formula	symmetry	system	method	result	experiment
antimony sulfide	#43	-	HSE06	density 3.640 g cm⁻³; mean NN distance 2.494 Å; lattice parameter a 11.91 Å; length of lattice vector b 13.63 Å; mean first-shell distance at the S site 2.992 Å	Sb2S3 (black, Pnma): density = 4.64 g/cm³ (298 K)
ordered In0.5Ga0.5P	#115	2 + 2 superlattice	r²SCAN	cell volume per atom 22.9 Å³ per atom	-
AlAs2Ga4Sb3	#44	-	r²SCAN	calculated energy gap 0.46 eV	-
BiCa2O6Ta	#148	-	r²SCAN	static relative permittivity 108.6	-
O6Ru2Sr	#162	+0.75% shear strain between [1-100] and [0001]	LDA	ΔE vs. the undeformed cell 0.106 meV per atom; τ 0.338 GPa	-
Mg2ZrIn	P4/mmm	-	r²SCAN	E_f -0.26 eV per atom	-
CsF6RbTe	#143	+0.5% biaxial strain in the (0001) plane	r²SCAN	lattice parameter a 6.690 Å; cell parameter along the c axis 4.382 Å; density 4.497 g cm⁻³; mean NN distance 2.247 Å; distance from tellurium to the closest atom in its first coordination shell 1.973 Å; d_max from Te to its first coordination shell 2.161 Å	-
AgF6GeTl	#149	-	SevenNet-0 (machine-learned potential)	lowest Γ-point phonon frequency excluding acoustic modes (imaginary reported as negative) 17.12 cm⁻¹	-
MgAg2SiTe4	I-42m	-	B1WC	calculated energy gap 1.43 eV	-
ZrPd6Sb	P4/mmm	-	optB88-vdW	E_f -0.56 eV per atom	-
anti-CdI2-type dititanium oxide	-	+4.5% shear strain between [11-20] and [1-100]	HSE06	lowest Γ-point phonon frequency excluding acoustic modes (imaginary reported as negative) 174.0 cm⁻¹	-
IrNiSnTi	#119	on the lattice of TiIrRhSn	LDA	largest atomic spin magnetic moment 0.000 μB	-